First-principles data

With DD-PBE0 on HSE06 geometries, we obtain for the magnesium–carbon complex (Mg(Ga)–C(O)) in monoclinic gallium(III) oxide (charge +2, spin 1/2, on the O site with 3 Ga at a mean 1.91 Å and the Ga site with 6 O at a mean 2.00 Å, about C1 symmetry, nucleus: Ga with 4 O at 1.79 to 1.94 Å, 2.67 Å from the atom with the most spin) (remark: the isotropic part lacks core polarization) a Fermi contact term for ⁶⁹Ga of 76.5 MHz and an anisotropic part (A∥ − a_iso)/2 of the ⁶⁹Ga hyperfine interaction of 4.64 MHz.
Calculations on rhenium incorporated on the gallium sublattice (Re(Ga)) in wurtzite gallium nitride (P6_3mc, #186) (charge +3, spin 1/2, about Cs symmetry, nucleus: Ga with 4 N at 1.91 to 2.08 Å, 3.25 Å from the atom with the most spin, mean of 2 alike) with DD-PBE0 on HSE06 geometries (remark: the isotropic part lacks core polarization) yield a Fermi contact term for ⁶⁹Ga of 63.8 MHz and an anisotropic part (A∥ − a_iso)/2 of the ⁶⁹Ga hyperfine interaction of 6.03 MHz.